r2SCAN predicts that the (103) tetragonal CaRu2GeP surface (space group No. 107) (top layer Ru, then Ge) has a work function φ of 4.0 eV.
r2SCAN gives the (100) surface of CoPd3Cu2 (space group P4/mmm) (ending in CoCu2 over 3 Pd) a work function φ of 4.5 eV.